Simulation summary

NiCuSn in No. 139 | PBEsol | volume per atom: 14.4 A^3/atom
BaSrLaRuO6 in R3 | HSE06 (remark: not the ground state) | volume per atom: 15.1 A^3/atom
HfCuGeSi in P4/nmm | MS-B86bl | volume per atom: 15.5 A^3/atom
MgInAlS4 in I-4 | r2SCAN+D4 | volume per atom: 23.7 A^3/atom